Calculated properties

Q: What does DFT-r2SCAN give for Cd substituting for In in LaZnIn (P63mc) (1 in 8)?
A: The near-Fermi-level density of states (DOS, window half-width ≈ 0.4 eV) is 0.524 states/eV per atom.

Q: What does GAM give for tetragonal Nb-Ru-Rh-Al compound NbRu2RhAl2(1 1 0) (P4mm) (film thickness 8.6 Å)?
A: The near-Fermi-level density of states (DOS, window half-width ≈ 0.2 eV) is 0.624 states/eV per atom.

Task: estimate the DFT-PBEsol result for neutral Cu in an interstitial position (Cu_{i}) in triclinic Cs2 H1 Sb1 Sn1 (P-1) (30-site supercell, all Δμ = 0 relative to the elemental phases).
Answer: energy of formation 1.5 eV

Q: What does PBEsol+SOC give for orthorhombic Ce2 H1 Li1 O3(1 0 0) (Immm) (film thickness 3.4 Å)?
A: The magnetic moment is 0.3 μB per atom.

Q: What does r2SCAN0 give for rhombohedral Sb1 Se3 Sn1 (R-3) (remark: doubtful: the run may have ended in a false, metastable or unconverged electronic or spin state)?
A: The strong-absorption edge at α = 10 × 10⁴ cm⁻¹ is 1.486 eV, the reflectance at 589 nm is 39.87 %, the RI at 589 nm is 4.107, the 589 nm extinction coefficient is 1.114, the RI at 193 nm is 1.470 and the 193 nm extinction coefficient is 1.884.

Q: What does vdW-DF-cx give for S replacing Se (S_{Se}) (next to 3 Cr and 1 Mn) in rhombohedral manganese chromium aluminum selenide (Mn2Cr3AlSe8) (R-3m) (1 out of 16)?
A: The net spin magnetic moment per cell is 38 μB and the maximum spin magnetic moment on a single atom is 4.508 μB.

Q: What does r2SCAN+D3(BJ)-ATM give for the (001) surface of Ti2Nb3N5 (C2/m) (14.5 Å film)?
A: The E_vac − E_F is 3.2 eV.

Q: What does DFT-HSE06 give for Au replacing Rh (Au_{Rh}) in A15 Cr3Rh (1 out of 8)?
A: The near-Fermi-level density of states (DOS, window half-width ≈ 0.4 eV) is 0.822 states/eV per atom.

Q: What does optB88-vdW give for tetragonal Ge4 Hf1 Nb2 Sc4 Ti1 (I-42m)?
A: The near-Fermi-level density of states (DOS, window half-width ≈ 0.4 eV) is 0.762 states/eV per atom.

Q: What does N12 give for In replacing Si (In_{Si}) in cubic molybdenum gallium silicide (Mo6GaSi) (Pm-3) (1 out of 4) (remark: doubtful: it includes the strain energy of another functional's geometry)?
A: The energy of substitution is 2.4 eV.

Task: estimate the DFT-r2SCAN result for Ca replacing In (Ca_{In}) in tetragonal copper indium ditelluride (I-42d) (1 out of 8) (remark: doubtful: the k-mesh, or the interpolation on it, may be too coarse).
Answer: lattice parameter a 6.276 angstrom and length of lattice vector c 12.49 angstrom

Q: What does PET-OMat-S (machine-learned potential) give for the (010) surface of ScNiGa2 (Cmcm) (18.9 Å film)?
A: The surface energy γ is 1.1 J m-2.